{"formula": "Pb2SnTi3O9", "sg": "Cmmm", "xc": "r²SCAN", "volume [Å^3/atom]": 12.2}
{"formula": "PbZrO3", "sg": "P21/m", "case": "+2.4% uniaxial strain along [010]", "xc": "HSE", "unit cell dimension a [Å]": 5.647, "b [Å]": 3.564, "c lattice constant [Å]": 7.076, "volumetric mass density [g/cm³]": 8.139, "mean nearest-neighbor separation [Å]": 2.105, "shortest Pb–neighbor distance in the first coordination shell [Å]": 2.230, "lab value": "unstrained PbZrO3 (Pbam): density = 8.3 g/cm³"}